Calculated properties

Task: estimate the GGA-PBE result for a C dopant on a N site (CN) (site 2 of 2) in β-Ge₃N₄ (on 1 of 16 sublattice sites).
Answer: unit-cell edge length a 8.171 Å, c-axis lattice parameter 3.139 Å, mean dopant–neighbour distance over the 3 closest atoms 1.914 Å and per-atom volume change ΔV/V0 1.063 %

Q: What does LDA give for Hf3ZrN4 (Pm-3m) (remark: doubtful: it includes the strain energy of another functional's geometry)?
A: The ΔHf is -2.2 eV/atom.